Computed values

formula; system; functional; lower bound on the size of the imaginary frequency along the reaction coordinate at the TS [cm^-1]
hydroxylated (101) surface of α-cristobalite SiO2, 4.9 OH nm⁻², all single silanols; "reaction O-HfBr3* + NH3 → O-HfBr2(NH2)* + HBr (co-reactant's ligand exchange; following O-H* + HfBr4 → O-HfBr3* + HBr; the grafted Hf is bonded to one O and one OH of the surface), 1.63 nm² cell"; r²SCAN+rVV10; 196